DFT results

Sc6SbS5 (C2/m); the Boltzmann equation for a metal (on r²SCAN's electron-phonon coupling, with PBEsol's spin-orbit correction); electron λ_mfp (300 K, r2SCAN, any SOC correction applied): 3.0 nm; resistivity due to electron-phonon scattering at room temperature: 58.99 μΩ-cm; ρ(300 K) for 8 nm × 8 nm wire (r2SCAN, SOC-corrected where applicable): 70.7 μΩ-cm; τ_Drude (300 K, r2SCAN, SOC-corrected where applicable): 6.1 fs; maximum-to-minimum directional resistivity ratio from r2SCAN with any spin-orbit coupling correction: 1.50; r2SCAN electron-phonon resistivity at room temperature in the lowest-resistivity direction, including any SOC correction: 51.93 μΩ-cm
rhombohedral Lu6MoO12 (R-3); DFT-HSE06; computed electronic band gap: 3.4 eV
HoFe2B2 (I4/mmm, No. 139); r²SCAN+rVV10; mass density: 8.65 g cm⁻³; energy relative to competing phases: 35 meV per atom; electronic DOS g(E_F): 0.28 per eV per atom
tondiite Cu3Mg(OH)6Cl2, temperature: 300; Boltzmann equation in the hybrid HSE06; average phonon linewidth-to-frequency ratio at room temperature from the Boltzmann transport equation with HSE06: 3.28 %; fractional contribution of the wave-like channel to κ_ph at room temperature (BTE, HSE06 force constants): 6.08 %
Sr2GdCu2TaO8 (I4/mcm); derived from displacements and Berry phases for the dielectric response (r²SCAN+U); lowest IR-active phonon frequency: 55 cm-1
SmCo2P2(103) surface (I4/mmm, No. 139); DFT-r2SCAN; work function φ: 3.8 eV
HoNiO3 (Pnma, No. 62); DFT-r2SCAN; bulk modulus B: 205 GPa
SrCu2GeS4(01-11) surface (P3221, No. 154); DFT-r2SCAN (remark: may be polar); surface energy: 0.6 J m⁻²
Fe2Si3 (P-3m1, No. 164); DFT-r2SCAN; bulk modulus B: 226 GPa
ZnAlAsS(01-18) surface (R3m, No. 160); DFT-r2SCAN; surface energy: 0.7 J m⁻²
wadeite-type K2HfSi3O9; DFT-HSE06; total magnetic moment per atom: 0.0 Bohr magnetons per atom
K2LiAlAs2 (Ibam, No. 72); an optimally tuned hybrid with spin-orbit coupling; computed electronic band gap: 2.8 eV
Sc5Mo2C7 (Cmmm, No. 65); DFT-r2SCAN; formation energy: -0.6 eV atom⁻¹
LaCuOTe (P4/nmm, No. 129); r²SCAN+rVV10; total magnetic moment per atom: 0.0 Bohr magnetons per atom
Zn2SiS4 (I-42m, No. 121); r²SCANh; static k value: 8
Mg3WN4 (Pmn21); phonons at Γ and the response to a field (r²SCAN); ε_s (AMSET input): 8.8; effective polar optical phonon energy ħω_po: 82 meV
Mg2Ir2Ge (C2/c, No. 15); r²SCAN, from the Fermi surface; mean intraband plasma frequency: 1.65 eV
RuPSe (P21/c); AMSET (on HSE06's bands); photodiode electron mobility μ_n: 56.4 cm²/(V s); hole drift mobility in the photodiode: 206.0 cm²/(V s)
LuCuIn (P-62m, No. 189); r²SCAN+rVV10, from the Fermi surface; mean intraband plasma frequency: 4.08 eV
SrYCuTe3 (Cmcm, No. 63); r²SCAN+rVV10; formation energy: -1.4 eV atom⁻¹
MgMnTe2 (P-4m2, No. 115); r²SCAN, with PBEsol+U's ε∞; maximum zone-center phonon frequency with LO-TO splitting: 287 cm-1
CdAs2O6 (P-31m, No. 162); PBEsol, with HSE06's band energies; electron mobility weighted by the density-of-states effective mass to the power 3/2: 26 cm²/(V s); mobility of electrons parallel to the crystallographic c axis: 120 cm²/(V s)
Cu2Ga2Te3S (C2, No. 5); r²SCAN's bands fitted to HSE06's (with spin-orbit coupling); electronic band gap used (HSE06 hybrid functional, spin-orbit effects included): 1.33 eV
Ba3As4 (Fdd2, No. 43); r²SCAN+rVV10; bulk modulus B: 37 GPa